r2SCAN + harmonic transition-state theory gives a Si_3≡Si• defect near the interface of the HfO$_2$/SiO$_2$/Si(001) stack (0.6 Å into the Si from interface 4, the lower (001) face of Si against SiO2, total charge 0, reaction: Si-H → H in one of that atom's back bonds) (remark: one path at one site in one model; only H's modes are counted; no tunnelling; the same calculation in HSE06 missed its lab check) a hydrogen/deuterium rate ratio of the forward reaction at 125 °C of 1.8, a hydrogen/deuterium rate ratio of the forward reaction at 400 °C of 1.6, a hydrogen-to-deuterium isotope effect on the backward reaction rate at 125 °C of 1.3 and a hydrogen-to-deuterium isotope effect on the backward reaction rate at 400 °C of 1.3.

r2SCAN ΔSCF on r2SCAN+rVV10 geometries gives a surface Mo atom (bonded to O and 10 Mo, and to O of the adsorbate; 1.1 Å below the adsorbate-free surface's top heavy atom; one of 2 alike) beside intact adsorbed MoO2Cl2 on Mo(110), with half a layer of O in threefold hollows (2×1) (coverage 0.89 per nm²) (remark: its lab check passed, but had no case like this; partly dissociated, with a bond stretched by over 18%) a Mo 3d5/2 BE (vs. E$_F$, one-point calibration to experiment) of 228.20 eV, a binding energy offset of the molybdenum 3d5/2 photoemission peak from the substrate's own peak of 0.30 eV, an initial-state Mo 3d5/2 chemical shift referenced to the substrate signal of 0.45 eV and a final-state (screening) contribution to the Mo 3d5/2 binding energy shift from the substrate line of -0.15 eV.